Computed values

[RPBE ΔSCF on r2SCAN+rVV10 geometries] adsorbate-free Cu(111), F atom (bonded to Al) of intact adsorbed AlF3, 1.14 nm⁻² coverage (remark: not checked against measurements): core-level F 1s binding-energy shift (relative to F bonded to Al in gaseous AlF3, after adding the adsorbate-free surface's work function) = -4.15 eV
[r2SCAN ΔSCF on r2SCAN+rVV10 geometries] p(2×2) asymmetric-dimer reconstruction of clean Si(100), F atom (in F3Si; bonded to Si; one of 3 alike) of reacted SiF4 (split into F3Si (on Si) and F (on Si)), 0.85 nm⁻² coverage (remark: not checked against measurements; other products may be lower): core-level F 1s binding-energy shift (relative to F bonded to Si in gaseous SiF4) = -2.79 eV, initial-state part of the F 1s shift (relative to F bonded to Si in gaseous SiF4) = -0.60 eV, final-state (screening) part of the F 1s shift (relative to F bonded to Si in gaseous SiF4) = -2.19 eV
[RPBE ΔSCF on r2SCAN+rVV10 geometries] bare RuAl(110), F atom (bonded to Al and Ru of the surface) of reacted MoF6 (split into F5Mo (on Al and Ru) and F (on Al and Ru)), coverage 1.00 per nm² (remark: not checked against measurements; other products may be lower): core-level F 1s binding-energy shift (relative to F bonded to Mo in gaseous MoF6, after adding the adsorbate-free surface's work function) = -4.13 eV
[HSE06 ΔSCF on r2SCAN+rVV10 geometries] MgO(100) (clean surface), F atom (bonded to C, and to Mg of the surface; one of 2 alike) of intact adsorbed CF2, 0.71 nm⁻² coverage (remark: not checked against measurements; at best metastable, as a reacted form is lower): core-level F 1s binding-energy shift (relative to F bonded to C in gaseous CF2) = -4.99 eV
[HSE06 ΔSCF on r2SCAN geometries] monoclinic HfO2 (P21/c), vacancy–fluorine defect pair (V_Hf–F_O), charge -3, on the O site with 3 Hf at 2.04 to 2.14 Å, atom: F with 2 Hf at 2.06 to 2.16 Å and 2 O at 2.49 to 2.67 Å, part of the defect (remark: such values missed their lab check, which had only other elements): core-level F 1s binding-energy shift (relative to F on O's site at charge +1) = -2.01 eV
[PBEsol ΔSCF on r2SCAN geometries] wurtzite GaN, fluorine–boron defect pair (F_N–B_Ga), charge +2, atom: F with 3 Ga at 2.08 to 2.13 Å, part of the defect (remark: such values missed their lab check, which had only other elements): core-level F 1s binding-energy shift (relative to F on N's site at charge +2) = -0.24 eV
[PBEsol ΔSCF on r2SCAN+rVV10 geometries] α-cristobalite SiO2(101) surface with 2.4 OSi(CH3)3 and 2.4 OH groups per nm², F atom (in C4F6; bonded to C; F-C 1.38 Å; one of 3 alike) of reacted hexafluorobutadiene (turned into C5H3F6 (with CH3 from the slab, on Si)), 0.61 nm⁻² coverage (remark: not checked against measurements; one of several forms of this termination; other products may be lower): core-level F 1s binding-energy shift (relative to F bonded to C in gaseous C4F6, 1.31 Å from its heavy neighbour) = -3.12 eV
[RPBE ΔSCF on r2SCAN+rVV10 geometries] adsorbate-free Ru(0001), F atom (bonded to N; one of 3 alike) of intact adsorbed NF3, 0.99 nm⁻² coverage (remark: not checked against measurements; at best metastable, as a reacted form is lower): core-level F 1s binding-energy shift (relative to F bonded to N in gaseous NF3, after adding the adsorbate-free surface's work function) = -4.32 eV
[RPBE ΔSCF on r2SCAN+rVV10 geometries] clean CoSi2(111) with the surface stacking sequence Si/Co/Si, F atom (in F5W; bonded to W, and to Si of the surface; one of 2 alike) of reacted WF6 (split into F5W (on Co and Si) and F (on Si)), 0.91 nm⁻² coverage (remark: not checked against measurements; other products may be lower): core-level F 1s binding-energy shift (relative to F bonded to W in gaseous WF6, after adding the adsorbate-free surface's work function) = -2.72 eV
[PBEsol ΔSCF on r2SCAN+rVV10 geometries] bare NiAl(110), F atom (bonded to Si; one of 2 alike) of intact adsorbed SiF4, coverage 1.08 per nm² (remark: not checked against measurements; partly dissociated, with a bond stretched by over 18%): core-level F 1s binding-energy shift (relative to F bonded to Si in gaseous SiF4, after adding the adsorbate-free surface's work function) = -3.99 eV
[RPBE ΔSCF on r2SCAN+rVV10 geometries] Mo(110) slab with a p(2×1) array of O adatoms in threefold-coordinated hollows (½ monolayer), F atom (bonded to 2 Mo of the surface; one of 2 alike) of reacted SF6 (split into F3S (on O) and 3 × F (on Mo)), 0.89 nm⁻² coverage (remark: not checked against measurements; other products may be lower): core-level F 1s binding-energy shift (relative to F bonded to S in gaseous SF6, after adding the adsorbate-free surface's work function) = -5.71 eV
[r2SCAN ΔSCF on r2SCAN+rVV10 geometries] amorphous Al2O3 with 7.2 F per nm², F atom (bonded to Al of the surface) of intact adsorbed ClF3, coverage 0.90 per nm² (remark: not checked against measurements; one small patch, and a learned potential made the glass; the surface is metastable, as it has a lower form; partly dissociated, with a bond stretched by over 18%; a bond of the surface opens): core-level F 1s binding-energy shift (relative to F bonded to Cl in gaseous ClF3, 1.71 Å from its heavy neighbour) = -0.40 eV, initial-state part of the F 1s shift (relative to F bonded to Cl in gaseous ClF3, 1.71 Å from its heavy neighbour) = 0.36 eV, final-state (screening) part of the F 1s shift (relative to F bonded to Cl in gaseous ClF3, 1.71 Å from its heavy neighbour) = -0.76 eV
[RPBE ΔSCF on r2SCAN+rVV10 geometries] bare Rh(111), F atom (bonded to Mo, and to Rh of the surface; one of 4 alike) of intact adsorbed MoF6, coverage 1.01 per nm² (remark: not checked against measurements): core-level F 1s binding-energy shift (relative to F bonded to Mo in gaseous MoF6, after adding the adsorbate-free surface's work function) = -4.84 eV
[PBEsol ΔSCF on r2SCAN geometries] monoclinic ZrO2, fluorine–aluminum defect pair (F_O–Al_Zr), charge 0, on the O site with 3 Zr at 2.05 to 2.16 Å, atom: F with 2 Zr at 2.20 to 2.27 Å, 1 Al at 2.36 Å and 5 O at 2.61 to 2.80 Å, part of the defect (remark: such values missed their lab check, which had only other elements): core-level F 1s binding-energy shift (relative to F on O's site at charge +1) = -0.98 eV
[PBEsol ΔSCF on r2SCAN+rVV10 geometries] NH2/NH-terminated β-Si3N4(0001) with 6.0 NH2 nm⁻² and 6.0 NH nm⁻², F atom (in F4H2MoN; bonded to Mo) of the adsorbed product of the step N-MoF5* + NH3 → N-MoF4(NH2)* + HF (earlier: MoF6 binds at N-H and loses F as HF), 0.67 nm⁻² coverage (remark: not checked against measurements; the product may have lower forms; less sure, as electrons probably drifted into a level that the hole pulls down): core-level F 1s binding-energy shift (relative to F bonded to Mo in gaseous MoF6) = -6.09 eV
[r2SCAN ΔSCF on r2SCAN+rVV10 geometries] clean a-InGaZnO4 slab, F atom (bonded to W; one of 4 alike) of intact adsorbed WF6, 0.86 nm⁻² coverage (remark: not checked against measurements; one small patch, and a learned potential made the glass; partly dissociated, with a bond stretched by over 18%; a bond of the surface opens; less sure, as electrons probably drifted into a level that the hole pulls down): core-level F 1s binding-energy shift (relative to F bonded to W in gaseous WF6) = -1.97 eV, final-state (screening) part of the F 1s shift (relative to F bonded to W in gaseous WF6) = -1.23 eV
[RPBE ΔSCF on r2SCAN+rVV10 geometries] adsorbate-free Ir(111), F atom (bonded to S; F-S 1.57 Å; one of 2 alike) of intact adsorbed SF4, 0.98 nm⁻² coverage (remark: not checked against measurements; at best metastable, as a reacted form is lower): core-level F 1s binding-energy shift (relative to F bonded to S in gaseous SF4, 1.56 Å from its heavy neighbour, after adding the adsorbate-free surface's work function) = -3.19 eV
[r2SCAN ΔSCF] cubic In2O3, silicon–fluorine defect pair (Si_In–F_O), charge +2, on the In site with 6 O at 2.13 to 2.23 Å, atom: F with 3 In at 2.16 to 2.23 Å, 4 O at 2.64 to 2.79 Å and 1 Si at 2.80 Å, part of the defect (remark: such values missed their lab check, which had only other elements): core-level F 1s binding-energy shift (relative to F on O's site at charge +1) = 0.06 eV, initial-state part of the F 1s shift (relative to F on O's site at charge +1) = -0.06 eV, final-state (screening) part of the F 1s shift (relative to F on O's site at charge +1) = 0.12 eV
[r2SCAN ΔSCF on r2SCAN+rVV10 geometries] bare anatase-phase TiO2 (101) substrate, F atom (bonded to 2 Ti of the surface) of reacted F2 (split into 2 × F (on Ti)), 0.86 nm⁻² coverage (remark: not checked against measurements; other products may be lower): core-level F 1s binding-energy shift (relative to F bonded to F in gaseous F2) = -6.50 eV, initial-state part of the F 1s shift (relative to F bonded to F in gaseous F2) = -3.08 eV, final-state (screening) part of the F 1s shift (relative to F bonded to F in gaseous F2) = -3.42 eV
[r2SCAN ΔSCF on r2SCAN+rVV10 geometries] bare NiSi(010), in the setting Pnma, whose b is the shortest axis, F atom (bonded to Si of the surface) of reacted BF3 (split into BF2 (on Si) and F (on Si)), coverage 0.89 per nm² (remark: not checked against measurements; the thin slab distorts; the surface is metastable, as it has a lower form; other products may be lower): core-level F 1s binding-energy shift (relative to F bonded to B in gaseous BF3, after adding the adsorbate-free surface's work function) = -5.06 eV, initial-state part of the F 1s shift (relative to F bonded to B in gaseous BF3, after adding the adsorbate-free surface's work function) = -1.22 eV, final-state (screening) part of the F 1s shift (relative to F bonded to B in gaseous BF3, after adding the adsorbate-free surface's work function) = -3.84 eV
[RPBE ΔSCF on r2SCAN+rVV10 geometries] TiN(100) (clean surface), F atom (bonded to C) of intact adsorbed CF3COOH, 0.86 nm⁻² coverage (remark: not checked against measurements; at best metastable, as a reacted form is lower; the hole is probably overscreened in this small cell): core-level F 1s binding-energy shift (relative to F bonded to C in gaseous CF3COOH, after adding the adsorbate-free surface's work function) = -2.36 eV
[r2SCAN ΔSCF] 4H-SiC, phosphorus–fluorine defect pair (P_C–F_C), 4H polytype, charge +2, on the C site with 4 Si at 1.89 Å, atom: F with 2 Si at 1.80 to 1.82 Å, part of the defect (remark: such values missed their lab check, which had only other elements): core-level F 1s binding-energy shift (relative to F on C's site at charge +1) = 0.41 eV, initial-state part of the F 1s shift (relative to F on C's site at charge +1) = 0.43 eV, final-state (screening) part of the F 1s shift (relative to F on C's site at charge +1) = -0.02 eV
[r2SCAN ΔSCF] B4 ZnO, fluorine–copper defect pair (F_O–Cu_Zn), charge 0, atom: F with 3 Zn at 2.06 to 2.08 Å, part of the defect (remark: such values missed their lab check, which had only other elements): core-level F 1s binding-energy shift (relative to F on O's site at charge +1) = -0.75 eV, initial-state part of the F 1s shift (relative to F on O's site at charge +1) = -0.82 eV, final-state (screening) part of the F 1s shift (relative to F on O's site at charge +1) = 0.07 eV